With PET-MAD-S 1.6 (machine-learned potential), we obtain for a Ge substitutional on Al (GeAl) (next to 2 Ag and 10 Al) in monoclinic Ag5Al6 intermetallic [No. 12] (1/18 substitution) a substitution energy of 0.54 eV.

With DFT-HSE06, we obtain for a Ge substitutional on Cu (GeCu) in chalcopyrite CuInS2 [No. 122] (1/8 substitution) (remark: doubtful: it includes the strain energy of another functional's geometry) a substitution energy of 3.10 eV.

With DFT-HSE06, we obtain for a Br substitutional on Se (BrSe) in tetragonal palladium indium selenide Pd5InSe [No. 123] (1/4 substitution) (remark: doubtful: it includes the strain energy of another functional's geometry) a substitution energy of 1.84 eV.

With DFT-PBEsol, we obtain for an Ag substitutional on Sr (AgSr) in orthorhombic strontium calcium tungsten nitride SrCa2WN4 [No. 31] (1/4 substitution) a substitution energy of 4.74 eV.

With SOGGA, we obtain for a Ga substitutional on Cu (GaCu) in orthorhombic calcium copper oxide CaCu2O3 [No. 59] (1/16 substitution) (remark: doubtful: it includes the strain energy of another functional's geometry) a substitution energy of -2.20 eV.

Calculations on As substituting for Pt in PtCu3 [Pm-3m] (1 in 8) with r2SCAN+SOC (remark: doubtful: it includes the strain energy of another functional's geometry) yield a substitution energy of 0.58 eV.

With DFT-r2SCAN, we obtain for a Te substitutional on Cl (TeCl) in monoclinic CN5H4Cl [No. 9] (1/4 substitution) (remark: doubtful: it includes the strain energy of another functional's geometry) a substitution energy of 3.29 eV.

With PET-OMat-S (machine-learned potential), we obtain for a Na substitutional on Sr (NaSr) in hexagonal SrPtCu4 intermetallic [No. 187] (1/6 substitution) a substitution energy of 1.14 eV.

Calculations on a Pb substitutional on Ga (PbGa) (next to 3 As and 1 P) in orthorhombic InGa3PAs3 [No. 25] (1/12 substitution) with DFT-PBEsol yield a substitution energy of 1.69 eV.

With DFT-HSE06, we obtain for an In substitutional on Sn (InSn) in hexagonal Zr6IrSn2 intermetallic [No. 189] (1/6 substitution) a substitution energy of 0.76 eV.

Calculations on a Ga substitutional on Nb (GaNb) in cubic Nb3In intermetallic [No. 223] (1/24 substitution) with r2SCAN+SOC (remark: doubtful: it includes the strain energy of another functional's geometry) yield a substitution energy of -0.41 eV.

With DFT-HSE06, we obtain for Al substituting for Ge in Sr2Cu3Ga4Ge [P-4m2] (1 in 4) a substitution energy of -0.13 eV.

With AM05, we obtain for a Sn substitutional on Ge (SnGe) (next to 4 Ge and 4 Hf) in tetragonal hafnium silver germanide HfAgGe2 [No. 129] (1/16 substitution) (remark: doubtful: it includes the strain energy of another functional's geometry) a substitution energy of 0.36 eV.

With DFT-r2SCAN, we obtain for an In substitutional on Sr (InSr) (site 2 of 2) in pseudowollastonite-type SrSiO3 (1/6 substitution) a substitution energy of 5.80 eV.

Calculations on a Se substitutional on P (SeP) (site 2 of 2) in trigonal Al2NP [No. 156] (1/8 substitution) with DFT-PBEsol yield a substitution energy of 0.12 eV.

With TM, we obtain for an O substitutional on N (ON) (next to 3 In, 1 Sc and 2 Y) in monoclinic yttrium scandium indium nitride YScInN3 [No. 10] (1/12 substitution) (remark: doubtful: it includes the strain energy of another functional's geometry) a substitution energy of -2.64 eV.